First-principles data

4H-SiC, Au_i, 4H polytype, charge 0, spin 1/2, about C1 symmetry, nucleus: Si with 4 C at 1.81 to 1.90 Å, 2.69 Å from the atom with the most spin; DD-PBE0 on HSE06 geometries (remark: this charge is never the stable one; the isotropic part lacks core polarization); A_iso(²⁹Si): -21.9 MHz; A_dip(²⁹Si) (A∥ = A_iso + 2A_dip): -0.82 MHz
Si, Se_Si–Au_Si complex, charge +2, spin 1/2, about Cs symmetry, nucleus: Si with 3 Si at 2.32 to 2.35 Å and 1 Au at 2.41 Å, with the most spin; hybrid DFT (HSE06) (remark: the isotropic part lacks core polarization); A_iso(²⁹Si): -68.9 MHz; A_dip(²⁹Si) (A∥ = A_iso + 2A_dip): -31.0 MHz